Calculated properties

Compound	Symmetry	Method	Remark	Result
Mn3Pd7	I4/mmm	DFT (r2SCAN)	the magnetic order is undecided	maximum local moment m<sub>max</sub> 4.21 μ_B; saturation magnetization 0.00 T; absolute spin polarisation at the Fermi level 0.00 %; magnetic energy difference ΔE = E<sub>other</sub> − E<sub>FM</sub> (lowest-energy other order) -88 meV per magnetic atom
Ga<sub>3</sub>OsY<sub>2</sub>	Cm, No. 8	DFT (r2SCAN)	-	volume 19.9 Å³ per atom
AsCs<sub>3</sub>S<sub>4</sub>	I-43m, No. 217	hybrid DFT (HSE06)	-	calculated band gap 3.43 eV
ClORb<sub>3</sub>	Pnma, No. 62	diffusion Monte Carlo on cohesion (with LDA's fixed nodes)	-	diffusion Monte Carlo cohesive energy 2.88 eV/atom
HoMnSn<sub>2</sub>	P2<sub>1</sub>/m, No. 11	DFT (r2SCAN)	-	shear modulus 25 GPa; Young modulus 66 GPa
Se<sub>12</sub>Te<sub>17</sub>	P1, No. 1	hybrid DFT (HSE06)	-	calculated E<sub>g</sub>^dir 1.03 eV
CrB-type SiZr	-	DFT (r2SCAN)	-	shear modulus 98 GPa; Young modulus 242 GPa
AsS<sub>2</sub>Sb<sub>2</sub>	C2/m, No. 12	hybrid DFT (HSE06)	-	calculated band gap 0.65 eV